According to ωB97M-V//ωB97X-D3(BJ), gaseous InF3(NHMe2) (name: (dimethylamine)trifluoroindium) has a N 2p share of the orbital emptied by vertical ionization of 49 %, a F 2p share of the orbital emptied by vertical ionization of 20 %, a H 1s share of the orbital emptied by vertical ionization of 15 %, a C 2p share of the orbital emptied by vertical ionization of 9 % and a root-mean-square radius of the orbital emptied by vertical ionization of 1.9 Å.
At the ωB97M-V//ωB97X-D3(BJ) level, gaseous InMe2(NHMe) (name: dimethyl(methylamido)indium) shows a N 2p share of the orbital emptied by vertical ionization of 80 %, a H 1s share of the orbital emptied by vertical ionization of 11 %, a In 5p share of the orbital emptied by vertical ionization of 6 % and a root-mean-square radius of the orbital emptied by vertical ionization of 1.4 Å.
According to ωB97M-V//ωB97X-D3(BJ), gaseous SnH2(NMe2)2 (name: bis(dimethylamido)dihydridotin) has a N 2p share of the orbital emptied by vertical ionization of 72 %, a H 1s share of the orbital emptied by vertical ionization of 21 % and a root-mean-square radius of the orbital emptied by vertical ionization of 1.7 Å.
According to ωB97M-V//ωB97X-D3(BJ), gaseous SH(NEtMe) (name: (ethylmethylamido)hydridosulfur) has a N 2p share of the orbital emptied by vertical ionization of 65 %, a H 1s share of the orbital emptied by vertical ionization of 22 %, a C 2p share of the orbital emptied by vertical ionization of 5 % and a root-mean-square radius of the orbital emptied by vertical ionization of 1.6 Å.